Q: What does PET-OMat-S (machine-learned potential) give for klockmannite copper monoselenide (biaxial ε_∥ = -0.8%, (0001) plane)?
A: The elastic strain energy is 1.520 meV/atom and the avg. in-plane stress (+ = tension) is -1.528 GPa.

Task: estimate the GGA-PBE result for In₂GaAlS₆ in P6̄m2.
Answer: elastic stiffness constant C33 136.7 GPa, elastic stiffness constant C44 37.78 GPa, Hill-averaged Poisson ratio 0.327, polycrystalline longitudinal sound velocity 5.305 km s⁻¹, transverse acoustic velocity v_T in polycrystalline form 2.691 km s⁻¹ and Debye temperature (elastic) 323.2 K

Q: What does PET-MAD-S 1.6 (machine-learned potential) give for Ca3La3Sn2 in Pmmm (-3% biaxial strain in the (001) plane)?
A: The cell volume per atom is 30.7 A^3/atom.

Q: What does GGA-PBE give for thulium vanadate in I4₁/amd?
A: The total magnetic moment per atom is 0.33 μB per atom.